Computed values

4H-silicon carbide, defect pair of Cl incorporated on the C sublattice and N incorporated on the C sublattice, 4H host, -1 charge state, spin-1/2 center on two hexagonal C sites, symmetry close to C1 | DFT-HSE06 | N↑ − N↓ summed over all C atoms: 0.30 electrons | N↑ − N↓ summed over all Cl atoms: 0.02 electrons | N↑ − N↓ summed over all N atoms: 0.00 electrons | N↑ − N↓ summed over all Si atoms: 0.68 electrons